First-principles data

r²SCAN predicts that tetragonal In2Be3O4 (I-4m2) has a density of 5.26 g/cm^3, an energy above the convex hull of competing phases of 196 meV per atom, an atomization energy per atom of 5.20 eV/atom and a total density of states (TDOS) at EF of 0.07 per eV per atom.
r²SCAN gives tetragonal Rh4Co3Zr (I4/mmm) a modulus of rigidity (G) of 72 GPa and a tensile modulus of 194 GPa.
r²SCAN gives Zr3Os3BeSi2 (P-62m) a bulk modulus K of 216 GPa.
GGA-PBEsol predicts that cubic GaVMn2 (Fm-3m) has a mean atomic volume of 12 Å³/atom.
r²SCAN gives orthorhombic NiFeZr2 (Pmma) a bulk modulus K of 126 GPa.
HSE gives tetragonal TcLaNa14Si4O20 (I-4) a calculated band gap Eg of 2.1 eV.
r2SCAN+rVV10 gives monoclinic Cu2O6Se (C2) an E_form of -0.5 eV/atom.
r²SCAN predicts that triclinic InHg6AgSi4O4F24 (P1) has a mean atomic volume of 12 Å³/atom.